Simulation summary

V6GaSn in Pm-3 / PBE / formation energy -0.10 eV/atom
Cs2LiAlF6 in P-3m1 / r2SCAN / formation energy -3.46 eV/atom
La2Br2Cl in C2/m / r2SCAN+rVV10 / formation energy -1.97 eV/atom
orthorhombic CdBiO$_{2}$Br in Cmcm / r2SCAN+rVV10 / formation energy -1.27 eV/atom
hexagonal Mg$_{3}$YN$_{3}$ in P6$_{3}$/mmc / r2SCAN / formation energy -1.17 eV/atom
tetragonal FeKPO$_{4}$ in I$\bar{4}$ / r2SCAN+rVV10 / formation energy -2.18 eV/atom
hexagonal Be$_{2}$Co in P6$_{4}$22 / r2SCAN / formation energy -0.13 eV/atom
Ba4Pb3O10 in I4/mmm / r2SCAN / formation energy -2.03 eV/atom
orthorhombic Al$_{4}$MnTh$_{2}$ in Cmcm / r2SCAN / formation energy -0.40 eV/atom
K4ZrTe4 in P-421c / PBE / formation energy -1.03 eV/atom
trigonal Nb$_{3}$TeI$_{4}$Br$_{3}$ in P3m1 / r2SCAN+rVV10 / formation energy -0.86 eV/atom
orthorhombic RhMn$_{4}$ in Cmmm / r2SCAN / formation energy -0.25 eV/atom